Simulation summary

## reaction [Ni(H2O)6]²⁺ + C2H3O2⁻ ⇌ [Ni(C2H3O2)(H2O)5]⁺ + H2O in aqueous solution, ligand, in any protonation state: acetate
PBE0-D3(BJ)/SMD//B3LYP-D4 with no outer waters results
remark: the same calculation in ωB97M-V/SMD missed its lab check; the method's mean absolute error on like measurements is 8.8 log units
log10 of the binding constant at 25 °C: 8.0

## aqueous-phase conversion of [Cr(H2O)6]³⁺ to [Cr(C6H4O2)(H2O)4]⁺ by uptake of C6H4O2²⁻ and loss of 2 H2O, ligand, in any protonation state: catecholate
PBE0-D3(BJ)/SMD//B3LYP-D4 with 12 explicit outer waters results
remark: the same calculation in ωB97M-V/SMD missed its lab check; the method's mean absolute error on like measurements is 2.2 log units
log10 of the binding constant at 25 °C: 22.1

## reaction [Zn(H2O)6]²⁺ + CH2N5⁻ ⇌ [Zn(CH2N5)(H2O)5]⁺ + H2O in aqueous solution, ligand, in any protonation state: 5-aminotetrazolate
LC-ωPBE-D3(BJ)/SMD//B3LYP-D4 with no outer waters results
remark: the same calculation in ωB97M-V/SMD missed its lab check; the method's mean absolute error on like measurements is 8.8 log units
log10 of the binding constant at 25 °C: 5.8

## reaction of [Co(H2O)6]²⁺ with C2H7NO in water to give [Co(C2H7NO)(H2O)4]²⁺ and 2 H2O, ligand, in any protonation state: ethanolamine
PBE0-D3(BJ)/SMD//B3LYP-D4 with 12 explicit outer waters results
remark: the same calculation in ωB97M-V/SMD missed its lab check; the method's mean absolute error on like measurements is 2.2 log units
log10 of the binding constant at 25 °C: 4.9

## aqueous equilibrium [Zr(H2O)8]⁴⁺ + F⁻ ⇌ [ZrF(H2O)7]³⁺ + H2O
ωB97M-V/SMD//B3LYP-D4 with 12 explicit outer waters results
remark: this method missed its lab check; the method's mean absolute error on like measurements is 1.8 log units
log10 of the binding constant at 25 °C: 10.4
standard Gibbs energy of reaction at 25 °C: -59.6 kJ/mol

## reaction [Pd(H2O)4]²⁺ + C3H3N2⁻ ⇌ [Pd(C3H4N2)(OH)(H2O)2]⁺ + H2O in aqueous solution, ligand, in any protonation state: imidazole
PBE0-D3(BJ)/SMD//B3LYP-D4 with 12 explicit outer waters results
remark: the same calculation in ωB97M-V/SMD missed its lab check; the method's mean absolute error on like measurements is 2.2 log units; a structure keeps a stray imaginary mode
log10 of the binding constant at 25 °C: 22.5

## reaction [Co(H2O)6]²⁺ + CHO2⁻ ⇌ [Co(CHO2)(H2O)5]⁺ + H2O in aqueous solution, ligand, in any protonation state: formate
LC-ωPBE-D3(BJ)/SMD//B3LYP-D4 with no outer waters results
remark: the same calculation in ωB97M-V/SMD missed its lab check; the method's mean absolute error on like measurements is 8.8 log units
log10 of the binding constant at 25 °C: 6.1

## Cu(H2O)4+ + C5HF6O2- = Cu(C5HF6O2)(H2O)2 + 2 H2O (in aqueous solution), ligand, in any protonation state: hexafluoroacetylacetonate
PBE0-D3(BJ)/SMD//B3LYP-D4 with 12 explicit outer waters results
remark: the same calculation in ωB97M-V/SMD missed its lab check; the method's mean absolute error on like measurements is 2.2 log units
log10 of the binding constant at 25 °C: 3.9

## Ni(C2H3O2)(H2O)5+ + C2H3O2- = Ni(C2H3O2)2(H2O)3 + 2 H2O (in aqueous solution), ligand, in any protonation state: acetate
ωB97M-V/C-PCM//B3LYP-D4 with no outer waters results
remark: the same calculation in ωB97M-V/SMD missed its lab check
log10 of the binding constant at 25 °C: 8.9

## the aqueous equilibrium [Ga(H2O)6]³⁺ + H3SiO4⁻ ⇌ [Ga(H3SiO4)(H2O)5]²⁺ + H2O, ligand, in any protonation state: silicate
ωB97M-V/C-PCM//B3LYP-D4 with no outer waters results
remark: the same calculation in ωB97M-V/SMD missed its lab check
log10 of the binding constant at 25 °C: 30.9

## aqueous-phase complex formation equilibrium [Fe(H2O)6]³⁺ + CH3S⁻ ⇄ [Fe(CH3S)(H2O)5]²⁺ + H2O, ligand, in any protonation state: methanethiolate
ωB97M-V/SMD//B3LYP-D4 with no outer waters results
remark: this method missed its lab check; the method's mean absolute error on like measurements is 8.1 log units; a ligand is largely a radical, so the oxidation state is only formal
log10 of the binding constant at 25 °C: 28.6
standard Gibbs energy of reaction at 25 °C: -163.3 kJ/mol

## the aqueous equilibrium [Pd(H2O)4]²⁺ + C2H8N2 ⇌ [Pd(C2H8N2)(H2O)2]²⁺ + 2 H2O, ligand, in any protonation state: ethylenediamine
r²SCAN-D4/SMD//B3LYP-D4 with 12 explicit outer waters results
remark: the same calculation in ωB97M-V/SMD missed its lab check; the method's mean absolute error on like measurements is 1.9 log units; a structure keeps a stray imaginary mode
log10 of the binding constant at 25 °C: 23.7